Compound  Symmetry  Functional  Result
cubic NbW3  No. 225  r2SCAN  bulk elastic modulus 284 GPa
monoclinic TlCu2F4  No. 15  r2SCAN  E_f -1.67 eV atom⁻¹
CsSnICl2  P21/m  r²SCAN+rVV10  E_f -1.49 eV atom⁻¹
tetragonal Ag2RuF6  No. 136  r2SCAN  θCW -0.003 K
WCoPt2  I4/mmm  r2SCAN  E_f -0.16 eV atom⁻¹
orthorhombic Y6Pt5Au  No. 65  r2SCAN  ħω_p (intraband, unscreened) 6.29 eV; lowest unscreened intraband plasma energy over electric-field directions 6.14 eV; position of the lowest plasmon resonance 10.97 eV; −Re(ε)/Im(ε) at a wavelength of 633 nm 0.25; solar energy absorption of an opaque layer 38 %; T_lum (film thickness 10 nm) 46 %
tetragonal CuGaAl  No. 129  r2SCAN  density of states at the Fermi level 0.28 per eV per atom
orthorhombic LaBi3O4I4  No. 38  r²SCAN with spin–orbit coupling  Eg (r2SCAN+SOC) 1.55 eV
tetragonal Nb2MoB2  No. 127  r2SCAN  bulk elastic modulus 274 GPa
tetragonal Ca2MgPd4Ge3  No. 115  r2SCAN  Mg quadrupolar coupling magnitude 1.59 MHz; Mg NQR frequency ν_NQR (highest line) 0.477 MHz
monoclinic AuSbO4  No. 9  r2SCAN  minimum Sb–O interatomic distance 1.91 Å; minimum Au–O interatomic distance 1.96 Å
tetragonal Zr2Ni2InBi  No. 122  r2SCAN  volume 19.6 A^3/atom
monoclinic Ba2Pd6GaGe  No. 12  r2SCAN  E_f -0.66 eV atom⁻¹
tetragonal Ba13Sn8Si6P22  No. 121  r²SCAN+rVV10  calculated smallest direct gap 1.16 eV; calculated energy gap including spin-orbit interaction 1.06 eV
tetragonal dipotassium tetrafluorozincate (K2ZnF4)  No. 139  HSE06  calculated smallest direct gap 8.13 eV; calculated energy gap including spin-orbit interaction 6.80 eV
monoclinic SnSb2F8  No. 12  r²SCAN+rVV10  electron effective mass me* at 20° to [101] 0.87 mₑ; conduction-band effective mass along b 1.3 mₑ; electron effective mass me* at 24° to [10−1] 8.1 mₑ
orthorhombic Y2Pd2Sn  No. 65  r2SCAN  absorption cross section per unit volume of a small sphere in water from 400 to 700 nm 17 μm²/μm³; absorption cross section per unit volume of a small sphere in water from 700 to 1350 nm 6.8 μm²/μm³
monoclinic CH6GeI3N3  No. 14  r²SCAN+rVV10 shifted to the HSE06 gap  long-wavelength index of refraction 2.12; high-frequency relative permittivity 4.48; n(589 nm) 2.24; double refraction at long wavelengths 0.029; birefringence value (Δn) at λ = 589 nm 0.043; Abbe number Vd 12
tetragonal Pd2VAl  No. 123  r2SCAN  average QTAIM atomic volume of Pd 20.0 Å3; average QTAIM atomic volume of V 11.9 Å3; average QTAIM atomic volume of Al 5.8 Å3
monoclinic Rb2TlBi  No. 11  r²SCAN+rVV10  conduction-band effective mass 0.19 mₑ
Ir4SiP  P4/mmm  r2SCAN  average interband contribution to Im(ε) in the 800–2500 nm range 17
La2NiRu3  R-3m  r2SCAN  elastic constant C11 197 GPa; elastic constant C12 158 GPa; elastic constant C13 99.5 GPa; elastic constant C33 178 GPa; elastic constant C44 30.0 GPa; elastic constant C14 5.7 GPa
orthorhombic Pd4Cu4Au3  No. 71  r2SCAN  color coordinate L* 81; CIE a* 2; color parameter b* 6; colour coordinate C* (CIELAB) 6
rhombohedral Sr2Rh3Si  No. 166  r2SCAN  spectral width of the hyperbolic regime 0.00 eV; average interband contribution to Im(ε) in the 800–2500 nm range 29
tetragonal ScZrV2Sb2  No. 107  r2SCAN  E_f -0.63 eV atom⁻¹
La2PtCuGe4  Amm2  r2SCAN  density of states at the Fermi level 0.31 per eV per atom
rhombohedral La8P3Se4S  No. 166  r²SCAN+rVV10  La 5d partial density of states at the Fermi level per eV per La atom 0.52; La 4f partial density of states at the Fermi level per eV per La atom 0.093; P 3p partial density of states at the Fermi level per eV per P atom 0.052; Se 4p partial density of states at the Fermi level per eV per Se atom 0.054; S 3p partial density of states at the Fermi level per eV per S atom 0.033
Mn2TiS4  Cm  r2SCAN  calculated total gap width in the non-metallic spin channel 0.14 eV
tetragonal In2ZrBr6  No. 128  r²SCAN+rVV10  number of electrons in occupied 5s states per In atom 2.0; normalized first moment of the occupied In 5s projected density of states about the VBM -2.09 eV; number of electrons in occupied 5p states per In atom 0.7; number of electrons in occupied 4d states per Zr atom 2.5; number of electrons in occupied 4p states per Br atom 5.3; normalized first moment of the occupied Br 4p projected density of states about the VBM -2.08 eV
orthorhombic BaPdSnBi  No. 63  r²SCAN+rVV10  Vzz(Ba) 2.34 ×10²¹ V/m²; EFG asymmetry parameter η at the Ba site 0.88; Ba quadrupolar coupling magnitude 13.4 MHz; Ba NQR frequency ν_NQR (highest line) 7.50 MHz; Vzz(Pd) 1.60 ×10²¹ V/m²; EFG asymmetry parameter η at the Pd site 0.75
cubic PrCd11  No. 221  r2SCAN  average QTAIM atomic volume of Pr 24.5 Å3; average QTAIM atomic volume of Cd 22.5 Å3
monoclinic C11H22INO2  No. 4  r²SCAN+rVV10 shifted to the HSE06 gap  long-wavelength index of refraction 1.66; high-frequency relative permittivity 2.75; n(589 nm) 1.68; double refraction at long wavelengths 0.013; birefringence value (Δn) at λ = 589 nm 0.015; Abbe number Vd 45